diamond cubic Si, Yᵢ defect, charge 0, spin 3/2, about Td symmetry, nucleus: Si with 4 Si at 2.35 to 2.36 Å, 8.07 Å from the atom with the most spin, mean of 24 alike by HSE06 (remark: the ground state is unsure; probably depends on the cell's size; rough, as it's sensitive to the k-mesh; the isotropic part lacks core polarization) -> isotropic ²⁹Si hyperfine coupling a -4.52 MHz, axial ²⁹Si hyperfine coupling b (A∥ = a + 2b) -0.08 MHz